Li4Sc2O5 (R3m) by r²SCAN -> magnetization M 0.0 Bohr magnetons per atom
cubic ordered Ba$_{0.75}$Sr$_{0.25}$O (Pm-3m, cubic) by HSE -> enthalpy of formation -2.6 eV/atom
trigonal HfNb$_{2}$C$_{3}$ (P-3m1, trigonal) by RPA on RPBE's orbitals, for r2SCAN+rVV10's lowest face -> E$_{surf}$ (RPA) 1.96 J/m²
Cu2HfGe (P63/mmc) by r²SCAN -> calculated band gap E$_{g}$ 0.0 eV